At the GGA-PBEsol level, a ZnInAsSe(11-20) slab [R3m, no. 160] (8.3 Å slab) shows an ionisation energy of 5.29 eV.
At the HSE12 level, a Ba3WO6(010) slab [C2/m, no. 12] (6.1 Å slab) shows an ionisation energy of 5.39 eV.
According to HSE, an IrPTe(001) slab [Pbca, no. 61] (6.1 Å slab) has an ionisation energy of 5.55 eV.
According to TASK, the (010) surface of Na3H2I [Immm] (9.4 Å film) has an ionisation energy of 5.16 eV.
At the WC level, the (11-20) surface of AgCl [R3m] (10.4 Å film) shows an ionisation energy of 6.49 eV. When AgCl (Fm-3m) is measured, the ionisation energy is 7.55 eV (UPS).
According to TASK, a thin (001)-oriented layer of ScSe2 (~10 Å thick) has an ionisation energy of 5.47 eV.
At the HSE level, an InGa4N2As3(11-20) slab [R3m, no. 160] (7.4 Å slab) shows an ionisation energy of 5.26 eV.
According to HSEsol, a SrSiAs2O8(100) slab [C2/m, no. 12] (3.9 Å slab) has an ionisation energy of 6.63 eV.
At the r2SCAN+rVV10 level, a 2D form of Bi3SbGa2Te9 [Cm, no. 8] (2-layer-thick film) (remark: doubtful) shows an ionisation energy of 5.08 eV.
At the r²SCAN level, the (11-20) surface of K6AsBi [P-6m2] (14.9 Å film) shows an ionisation energy of 2.71 eV.
According to GGA-PBEsol, a BaZrPd2Sb2(11-20) slab [P-3m1, no. 164] (4.6 Å slab) has an ionisation energy of 3.99 eV.
According to BLYP, a Ga4NP2Sb(11-20) slab [P3m1, no. 156] (3.8 Å slab) has an ionisation energy of 5.05 eV.